We ran DFT (PBEsol) on Na2CsP (R3m, no. 160) (remark: doubtful: the gap is so narrow that the bands may be crossed or inverted) and found that its calculated Eg (direct) is 0.139 eV.
When GaInCuNaTe4 (I-4, no. 82) (lattice parameters set to AgCuInGaTe4 values) is calculated with HSE06 hybrid DFT, the calculated Eg (direct) is 1.587 eV.
When AlInAsSb (Pmm2, no. 25) (+1.2% axial strain in the [010] direction) is calculated with MS2, the calculated Eg (direct) is 0.452 eV.
When PtTiHfS6 (P3m1, no. 156) is calculated with r2SCAN+rVV10, the calculated Eg (direct) is 0.583 eV.
When Ag2SrS2 (P-3m1, no. 164) is calculated with evGW0@PBEsol, the calculated Eg (direct) is 1.692 eV.
We ran DFT-LDA on Zn3Cd3S5Se (P3m1, no. 156) (lattice parameters set to Mg3Zn3S5Se values) and found that its calculated Eg (direct) is 1.138 eV.
When 15R-zinc sulphide (R3m, no. 160) (+1.6% isotropic strain within the (0001) plane) is calculated with HSE06 hybrid DFT, the calculated Eg (direct) is 3.325 eV. In experiments on unstrained ZnS (sphalerite, F-43m), the band gap is 3.6 eV.
When double perovskite strontium aluminum tantalate is calculated with DD-PBE0, the calculated Eg (direct) is 5.754 eV.
When Rb3SeO4F (P-43m, no. 215) is calculated with B3PW91, the calculated Eg (direct) is 6.334 eV.
We ran sX-LDA on BeHgMg2Se4 (R3m) and found that its calculated Eg (direct) is 1.437 eV.
When Al6InP7 (R3m, no. 160) is calculated with HSE06 hybrid DFT, the calculated Eg (direct) is 2.840 eV.
When AlBP2 (Pmn21, no. 31) is calculated with M06-2X, the calculated Eg (direct) is 3.592 eV.